Computed values

| compound | system | functional | remark | passivation reaction energy (negative if exothermic) exchanging atoms with F2 molecules (Fermi level at mid-gap of GaN) [eV] | passivation reaction energy (negative if exothermic) from HF, releasing 1/2 H2 (Fermi level at mid-gap of GaN) [eV] |
|---|---|---|---|---|---|
| an N dangling bond (backed by two Si and one Ga) with added F near the interface of Si3N4 on the polar faces of GaN | 1.4 Å into the amorphous Si3N4 from interface 1, the Ga face, (0001), of GaN against Si3N4 | r2SCAN meta-GGA | one site in one model; the site was built around H, so may be tight; a lower structure may be missing; not checked against measurements | -0.42 | 2.40 |